Computed values

compound & space group & theory & result & experiment \\
\hline
CoNiB & P4/mbm & r²SCAN & bulk modulus 273 GPa & - \\
Ti$_{3}$BO & Pnma & r²SCAN & volumetric mass density 4.92 g/cm3; ΔE vs. competing phases 13 meV per atom; cohesive energy (E$_{coh}$) 6.15 eV/atom; electronic DOS g(E$_{F}$) 0.53 per eV per atom & - \\
Al$_{2}$Ge$_{3}$N$_{4}$ & R$\bar{3}$m & r²SCAN & heat of formation -0.49 eV/atom & - \\
silicon dioxide (SiO$_{2}$) & P2/m & r²SCAN & volumetric mass density 3.98 g/cm3; ΔE vs. competing phases 235 meV per atom; cohesive energy (E$_{coh}$) 6.24 eV/atom & SiO2 (hexagonal): density 2650 kg/m³ (298 K); SiO2 (phase not stated): cohesive energy 6.24 eV per atom (atomization enthalpy at 298 K, from measured heats, thermochemical cycle) \\